Simulation summary

With r2SCAN, we obtain for Y<sub>6</sub>As<sub>5</sub> (#12) a √⟨v_F²⟩ of 4.85 10⁵ m/s, an a-axis plasma frequency of 2.50 eV, an ω<sub>p</sub>,b of 2.40 eV and an intraband plasma frequency for c-axis polarisation of 2.32 eV.